Computed values

DFT-HSE06 run on monoclinic PdTeO3 (space group P21/m), +2% (001) biaxial strain, out-of-plane dimension fixed finished: onset of the high-absorption region (α ≥ 10/μm) = 3.359 eV, optical reflectivity at a wavelength of 589 nm = 16.11 %, index of refraction at 589 nm = 2.341, 589 nm extinction coefficient = 0.000, index of refraction at 193 nm = 2.004, 193 nm extinction coefficient = 1.130
TASK run on monoclinic Ba4PbSeI2 (space group P2/m) finished: onset of the high-absorption region (α ≥ 10/μm) = 1.804 eV, optical reflectivity at a wavelength of 589 nm = 20.00 %, index of refraction at 589 nm = 2.410, 589 nm extinction coefficient = 0.649, index of refraction at 193 nm = 1.829, 193 nm extinction coefficient = 0.718
r2SCANh run on hexagonal Na2TaVS4 (space group P-6m2) finished: onset of the high-absorption region (α ≥ 10/μm) = 1.752 eV, optical reflectivity at a wavelength of 589 nm = 42.66 %, index of refraction at 589 nm = 4.104, 589 nm extinction coefficient = 1.607, index of refraction at 193 nm = 1.952, 193 nm extinction coefficient = 1.726
r2SCAN+D3(BJ) run on trigonal InSiTe3 (space group P-31m), +3% [11-20]/[1-100] shear strain finished: onset of the high-absorption region (α ≥ 10/μm) = 1.588 eV, optical reflectivity at a wavelength of 589 nm = 37.62 %, index of refraction at 589 nm = 3.954, 589 nm extinction coefficient = 0.902, index of refraction at 193 nm = 1.363, 193 nm extinction coefficient = 2.602
MS2 run on cubic Rb3SF (space group Pm-3m) finished: onset of the high-absorption region (α ≥ 10/μm) = 3.792 eV, optical reflectivity at a wavelength of 589 nm = 9.765 %, index of refraction at 589 nm = 1.909, 589 nm extinction coefficient = 0.000, index of refraction at 193 nm = 1.131, 193 nm extinction coefficient = 0.684
HSE12s run on orthorhombic Ag2HgGeS4 (space group Pmn21), cell parameters taken from Ag2HgGeSe4 finished: onset of the high-absorption region (α ≥ 10/μm) = 2.571 eV, optical reflectivity at a wavelength of 589 nm = 22.14 %, index of refraction at 589 nm = 2.717, 589 nm extinction coefficient = 0.378, index of refraction at 193 nm = 2.237, 193 nm extinction coefficient = 1.049
DFT-r2SCAN run on NiAs-type baria (space group P63/mmc), -2.4% (11-20) biaxial strain, out-of-plane dimension fixed finished: onset of the high-absorption region (α ≥ 10/μm) = 4.173 eV, optical reflectivity at a wavelength of 589 nm = 13.63 %, index of refraction at 589 nm = 2.170, 589 nm extinction coefficient = 0.000, index of refraction at 193 nm = 2.286, 193 nm extinction coefficient = 0.907 [measured: unstrained BaO (Fm-3m): refractive index = 1.98 (at 589.3 nm, 293 K)]
r2SCAN+D3(BJ) run on trigonal HfS2O6 (space group P-3m1) finished: onset of the high-absorption region (α ≥ 10/μm) = 5.451 eV, optical reflectivity at a wavelength of 589 nm = 9.077 %, index of refraction at 589 nm = 1.862, 589 nm extinction coefficient = 0.000, index of refraction at 193 nm = 2.117, 193 nm extinction coefficient = 0.697
MS2 run on rhombohedral La2ScAlO6 (space group R-3) finished: onset of the high-absorption region (α ≥ 10/μm) = 5.084 eV, optical reflectivity at a wavelength of 589 nm = 14.46 %, index of refraction at 589 nm = 2.227, 589 nm extinction coefficient = 0.000, index of refraction at 193 nm = 2.476, 193 nm extinction coefficient = 1.010
DFT-HSE06 run on monoclinic InGaAl4Sb4P2 (space group Cm) finished: onset of the high-absorption region (α ≥ 10/μm) = 2.691 eV, optical reflectivity at a wavelength of 589 nm = 31.29 %, index of refraction at 589 nm = 3.531, 589 nm extinction coefficient = 0.152, index of refraction at 193 nm = 1.148, 193 nm extinction coefficient = 2.666
DFT-PBEsol run on monoclinic Ag3P11 (space group Cm), +1% equibiaxial strain in (100) finished: onset of the high-absorption region (α ≥ 10/μm) = 1.669 eV, optical reflectivity at a wavelength of 589 nm = 43.06 %, index of refraction at 589 nm = 4.459, 589 nm extinction coefficient = 1.236, index of refraction at 193 nm = 1.672, 193 nm extinction coefficient = 2.290
DFT-HSE06 run on trigonal carborundum (space group P3m1), +0.75% [11-20]/[0001] shear strain finished: onset of the high-absorption region (α ≥ 10/μm) = 5.714 eV, optical reflectivity at a wavelength of 589 nm = 18.41 %, index of refraction at 589 nm = 2.503, 589 nm extinction coefficient = 0.000, index of refraction at 193 nm = 3.618, 193 nm extinction coefficient = 0.527 [measured: unstrained SiC (moissanite, P63mc): refractive index = 2.69 (single crystal)]